Computed values

At the r2SCAN-D4//ωB97X-D3(BJ) level, the homogeneous gas reaction Ti(CH$_{3}$)Cl$_{3}$ + SiCl$_{3}$ → Ti(CH$_{3}$)Cl$_{2}$ + SiCl$_{4}$ (abstraction route) (remark: the same calculation in ωB97M-V missed its lab check on transition metals' reaction enthalpies) shows a ΔH$_{rxn}$ at 298 K of -9.6 kJ mol⁻¹. At the PW6B95-D3(BJ)//ωB97X-D3(BJ) level, the gas-phase abstraction Ru(MeCp)2 + NH2 → Ru(cyclo[C(CH2)CHCHCHCH])(MeCp) + NH3 (remark: the same calculation in ωB97M-V missed its lab check on transition metals' reaction enthalpies) shows a ΔH$_{rxn}$ at 298 K of -62.5 kJ mol⁻¹. At the PBE0-D3(BJ)//ωB97X-D3(BJ) level, the oxidative addition of Si$_{2}$H$_{6}$ to Rh(hfac)(CO)$_{2}$ in the gas phase, giving Rh(SiH$_{3}$)$_{2}$(hfac)(CO)$_{2}$ (hfac: hexafluoroacetylacetonate) (remark: the same calculation in ωB97M-V missed its lab check on transition metals' reaction enthalpies) shows a ΔH$_{rxn}$ at 298 K of -40.8 kJ mol⁻¹. According to ωB97M-V//ωB97X-D3(BJ), the gas-phase abstraction Rh(EtCp)(cod) + OH → Rh(cyclo[C(CHCH3)CHCHCHCH])(cod) + H2O (cod: 1,5-cyclooctadiene) (remark: this method missed its lab check on transition metals' reaction enthalpies) has a ΔH$_{rxn}$ at 298 K of -117.2 kJ mol⁻¹, a reaction Gibbs energy Δ$_{r}$G at 100 °C and 1 bar of -123.8 kJ mol⁻¹, a reaction Gibbs energy Δ$_{r}$G at 200 °C and 1 bar of -125.4 kJ mol⁻¹, a reaction Gibbs energy Δ$_{r}$G at 300 °C and 1 bar of -127.1 kJ mol⁻¹ and a reaction Gibbs energy Δ$_{r}$G at 400 °C and 1 bar of -128.8 kJ mol⁻¹. According to PW6B95-D3(BJ)//ωB97X-D3(BJ), the gas-phase abstraction Rh(EtCp)(chd) + OH → Rh(cyclo[C(CH2CH2)CHCHCHCH])(chd) + H2O (chd: 1,3-cyclohexadiene) (remark: the same calculation in ωB97M-V missed its lab check on transition metals' reaction enthalpies) has a ΔH$_{rxn}$ at 298 K of -67.5 kJ mol⁻¹. According to PW6B95-D3(BJ)//ωB97X-D3(BJ), the gas-phase abstraction Si(CH3)3(N(CH3)2) + F → Si(CH2)(CH3)2(N(CH3)2) + HF has a ΔH$_{rxn}$ at 298 K of -138.4 kJ mol⁻¹. According to ωB97M-V//ωB97X-D3(BJ), the gas-phase protolysis SiH(CH3)3 + CH3C(O)OH → SiH(CH3)2(OC(CH3)(O)) + CH4 has a ΔH$_{rxn}$ at 298 K of -103.0 kJ mol⁻¹, a reaction Gibbs energy Δ$_{r}$G at 100 °C and 1 bar of -93.4 kJ mol⁻¹, a reaction Gibbs energy Δ$_{r}$G at 200 °C and 1 bar of -90.2 kJ mol⁻¹, a reaction Gibbs energy Δ$_{r}$G at 300 °C and 1 bar of -87.0 kJ mol⁻¹ and a reaction Gibbs energy Δ$_{r}$G at 400 °C and 1 bar of -83.6 kJ mol⁻¹. According to r2SCAN-D4//ωB97X-D3(BJ), the gas-phase reaction IrF$_{6}$ + CH$_{3}$SH → Ir(CH$_{3}$S)F$_{5}$ + HF (remark: the same calculation in ωB97M-V missed its lab check on transition metals' reaction enthalpies; spin-contaminated; a ground state's spin is unsure; strong spin-orbit coupling is left out) has a ΔH$_{rxn}$ at 298 K of -80.1 kJ mol⁻¹. At the PW6B95-D3(BJ)//ωB97X-D3(BJ) level, the gas-phase ligand exchange SnH3Cl + AlH3 → SnH4 + AlH2Cl (remark: not checked against measurements) shows a ΔH$_{rxn}$ at 298 K of -78.3 kJ mol⁻¹. At the ωB97M-V//ωB97X-D3(BJ) level, the gas-phase abstraction Cu(P(CH3)3)(acac) + OH → Cu(P(CH2)(CH3)2)(acac) + H2O (acac: acetylacetonate) (remark: this method missed its lab check on transition metals' reaction enthalpies) shows a ΔH$_{rxn}$ at 298 K of -71.9 kJ mol⁻¹, a reaction Gibbs energy Δ$_{r}$G at 100 °C and 1 bar of -72.6 kJ mol⁻¹, a reaction Gibbs energy Δ$_{r}$G at 200 °C and 1 bar of -72.7 kJ mol⁻¹, a reaction Gibbs energy Δ$_{r}$G at 300 °C and 1 bar of -72.7 kJ mol⁻¹ and a reaction Gibbs energy Δ$_{r}$G at 400 °C and 1 bar of -72.8 kJ mol⁻¹. At the PBE0-D3(BJ)//ωB97X-D3(BJ) level, the gas-phase reaction Al(CH3CH(CH3)O)(CH3)2 + Si(OH)3(Si(OH)3) → Al(CH3CH(CH3)O)(Si(OH)3)(CH3) + Si(OH)3(CH3) (second reactant: a molecular model of an oxygen vacancy, which is an Si-Si bond; surface modeled: silica) (remark: not checked against measurements; the pair has a much lower bound form, so the molecule may stay on the site instead) shows a ΔH$_{rxn}$ at 298 K of -11.1 kJ mol⁻¹. According to ωB97M-V//ωB97X-D3(BJ), the gas-phase reaction Zr(NH$_{2}$)$_{3}$Cl + NH$_{3}$ → Zr(NH$_{2}$)$_{4}$ + HCl (remark: this method missed its lab check on transition metals' reaction enthalpies) has a ΔH$_{rxn}$ at 298 K of 111.1 kJ mol⁻¹, a reaction Gibbs energy Δ$_{r}$G at 100 °C and 1 bar of 109.3 kJ mol⁻¹, a reaction Gibbs energy Δ$_{r}$G at 200 °C and 1 bar of 108.5 kJ mol⁻¹, a reaction Gibbs energy Δ$_{r}$G at 300 °C and 1 bar of 107.5 kJ mol⁻¹ and a reaction Gibbs energy Δ$_{r}$G at 400 °C and 1 bar of 106.4 kJ mol⁻¹. At the r2SCAN-D4//ωB97X-D3(BJ) level, the gas-phase protolysis Rh(acac)(cod) + (CH3)3CNH2 → Rh((CH3)3CNH)(cod) + Hacac (Hacac: acetylacetone (enol), acac: acetylacetonate, cod: 1,5-cyclooctadiene) (remark: the same calculation in ωB97M-V missed its lab check on transition metals' reaction enthalpies) shows a ΔH$_{rxn}$ at 298 K of 146.7 kJ mol⁻¹. According to r2SCAN-D4//ωB97X-D3(BJ), the gas-phase ligand exchange NiCp(NO) + Al(CH3)3 → Ni(CH3)(NO) + Al(CH3)2Cp (remark: not checked against measurements; spin-contaminated) has a ΔH$_{rxn}$ at 298 K of 171.1 kJ mol⁻¹. According to PBE0-D3(BJ)//ωB97X-D3(BJ), the gas-phase reaction Ti(CH$_{3}$O)$_{3}$Br + CH$_{3}$OH → Ti(CH$_{3}$O)$_{4}$ + HBr (remark: the same calculation in ωB97M-V missed its lab check on transition metals' reaction enthalpies) has a ΔH$_{rxn}$ at 298 K of 38.9 kJ mol⁻¹. At the PBE0-D3(BJ)//ωB97X-D3(BJ) level, the gas-phase abstraction Ru(PhEt)(chd) + F → Ru(cyclo[C(CH2CH2)CHCHCHCHCH])(chd) + HF (PhEt: ethylbenzene, chd: 1,3-cyclohexadiene) (remark: the same calculation in ωB97M-V missed its lab check on transition metals' reaction enthalpies) shows a ΔH$_{rxn}$ at 298 K of -140.8 kJ mol⁻¹. At the r2SCAN-D4//ωB97X-D3(BJ) (ωB97X-V for some structures) level, the gas-phase oxidative addition Ru(PhEt) + H2S → RuH(PhEt)(SH) (PhEt: ethylbenzene) (remark: the same calculation in ωB97M-V missed its lab check on transition metals' reaction enthalpies) shows a ΔH$_{rxn}$ at 298 K of -269.8 kJ mol⁻¹. At the ωB97M-V//ωB97X-D3(BJ) level, the gas-phase ligand exchange Sc(CH3)2Br + Al(CH3)3 → Sc(CH3)3 + Al(CH3)2Br (remark: not checked against measurements) shows a ΔH$_{rxn}$ at 298 K of 67.8 kJ mol⁻¹, a reaction Gibbs energy Δ$_{r}$G at 100 °C and 1 bar of 62.5 kJ mol⁻¹, a reaction Gibbs energy Δ$_{r}$G at 200 °C and 1 bar of 60.9 kJ mol⁻¹, a reaction Gibbs energy Δ$_{r}$G at 300 °C and 1 bar of 59.3 kJ mol⁻¹ and a reaction Gibbs energy Δ$_{r}$G at 400 °C and 1 bar of 57.6 kJ mol⁻¹. According to PW6B95-D3(BJ)//ωB97X-D3(BJ), the gas-phase ligand exchange MoO2(acac)2 + Zn(C2H5)2 → MoO2(C2H5)(acac) + Zn(C2H5)(acac) (acac: acetylacetonate) (remark: not checked against measurements) has a ΔH$_{rxn}$ at 298 K of -28.5 kJ mol⁻¹. At the r2SCAN-D4//ωB97X-D3(BJ) level, the gas-phase abstraction SiH3N(CH3)2 + CF3 → SiH3N(CH2)(CH3) + CHF3 shows a ΔH$_{rxn}$ at 298 K of -55.7 kJ mol⁻¹. At the r2SCAN-D4//ωB97X-D3(BJ) level, the gas-phase abstraction Co(tmeda)Cl$_{2}$ + OH → Co(CH$_{3}$N(CH$_{3}$)CH$_{2}$CHN(CH$_{3}$)CH$_{3}$)Cl$_{2}$ + H$_{2}$O (tmeda: tetramethylethylenediamine) (remark: the same calculation in ωB97M-V missed its lab check on transition metals' reaction enthalpies; spin-contaminated) shows a ΔH$_{rxn}$ at 298 K of -126.7 kJ mol⁻¹. According to r2SCAN-D4//ωB97X-D3(BJ), the bimolecular gas-phase exchange BH$_{2}$Br + SiH$_{4}$ → BH$_{3}$ + SiH$_{3}$Br (remark: not checked against measurements) has a ΔH$_{rxn}$ at 298 K of 9.3 kJ mol⁻¹. According to CCSD(T)//ωB97X-D3(BJ), the gas-phase reaction Ti(CH$_{3}$)Cl$_{3}$ + HCOOH → Ti(HCOO)(CH$_{3}$)Cl$_{2}$ + HCl (remark: the same calculation in ωB97M-V missed its lab check on transition metals' reaction enthalpies) has a ΔH$_{rxn}$ at 298 K of 10.8 kJ mol⁻¹. According to ωB97M-V//ωB97X-D3(BJ), the gas-phase oxidative addition Rh(CH2CHCH2)(CO) + SiHCl3 → RhH(CH2CHCH2)(SiCl3)(CO) (remark: this method missed its lab check on transition metals' reaction enthalpies; the bond is only partly broken in the product) has a ΔH$_{rxn}$ at 298 K of -157.1 kJ mol⁻¹, a reaction Gibbs energy Δ$_{r}$G at 100 °C and 1 bar of -89.7 kJ mol⁻¹, a reaction Gibbs energy Δ$_{r}$G at 200 °C and 1 bar of -71.1 kJ mol⁻¹, a reaction Gibbs energy Δ$_{r}$G at 300 °C and 1 bar of -52.5 kJ mol⁻¹ and a reaction Gibbs energy Δ$_{r}$G at 400 °C and 1 bar of -34.1 kJ mol⁻¹. At the CCSD(T)//ωB97X-D3(BJ) level, the homogeneous gas reaction Ta(CH$_{3}$)$_{3}$Cl$_{2}$ + CH$_{3}$ → Ta(CH$_{2}$)(CH$_{3}$)$_{2}$Cl$_{2}$ + CH$_{4}$ (abstraction route) (remark: the same calculation in ωB97M-V missed its lab check on transition metals' reaction enthalpies) shows a ΔH$_{rxn}$ at 298 K of -28.7 kJ mol⁻¹. According to ωB97M-V//ωB97X-D3(BJ), the gas-phase abstraction WOF4 + SiCl3 → WOF3 + SiCl3F (remark: this method missed its lab check on transition metals' reaction enthalpies; strong spin-orbit coupling is left out) has a ΔH$_{rxn}$ at 298 K of -118.4 kJ mol⁻¹, a reaction Gibbs energy Δ$_{r}$G at 100 °C and 1 bar of -126.2 kJ mol⁻¹, a reaction Gibbs energy Δ$_{r}$G at 200 °C and 1 bar of -128.0 kJ mol⁻¹, a reaction Gibbs energy Δ$_{r}$G at 300 °C and 1 bar of -129.6 kJ mol⁻¹ and a reaction Gibbs energy Δ$_{r}$G at 400 °C and 1 bar of -131.2 kJ mol⁻¹. According to r2SCAN-D4//ωB97X-D3(BJ), the gas-phase abstraction Nb(N(CH3)2)5 + OH → Nb(CH3NCH2)(N(CH3)2)4 + H2O (remark: the same calculation in ωB97M-V missed its lab check on transition metals' reaction enthalpies) has a ΔH$_{rxn}$ at 298 K of -141.8 kJ mol⁻¹. According to r2SCAN-D4//ωB97X-D3(BJ), gas-phase Ir(Me-amd)(CO)$_{2}$ + Cl -> Ir(CH$_{3}$NC(CH$_{2}$)NCH$_{3}$)(CO)$_{2}$ + HCl (Me-amd: N,N'-dimethylacetamidinate) (remark: the same calculation in ωB97M-V missed its lab check on transition metals' reaction enthalpies) has a ΔH$_{rxn}$ at 298 K of -53.3 kJ mol⁻¹. According to r2SCAN-D4//ωB97X-D3(BJ), the gas-phase reaction HfCl$_{2}$I$_{2}$ + HI → HfClI$_{3}$ + HCl (remark: the same calculation in ωB97M-V missed its lab check on transition metals' reaction enthalpies) has a ΔH$_{rxn}$ at 298 K of 18.0 kJ mol⁻¹. At the r2SCAN-D4//ωB97X-D3(BJ) level, the gas-phase ligand exchange Sn(C2H5)2(CH3)2 + Zn(C2H5)2 → Sn(C2H5)3(CH3) + Zn(C2H5)(CH3) (remark: not checked against measurements) shows a ΔH$_{rxn}$ at 298 K of -7.7 kJ mol⁻¹. At the PBE0-D3(BJ)//ωB97X-D3(BJ) level, the gas-phase abstraction Ti(CH3)2Cp2 + Cl → Ti(CH2)(CH3)Cp2 + HCl (remark: the same calculation in ωB97M-V missed its lab check on transition metals' reaction enthalpies) shows a ΔH$_{rxn}$ at 298 K of -32.8 kJ mol⁻¹. According to PBE0-D3(BJ)//ωB97X-D3(BJ), the bimolecular gas-phase exchange TaH$_{2}$Cl$_{3}$ + AlH$_{3}$ → TaH$_{3}$Cl$_{2}$ + AlH$_{2}$Cl (remark: not checked against measurements) has a ΔH$_{rxn}$ at 298 K of -11.4 kJ mol⁻¹.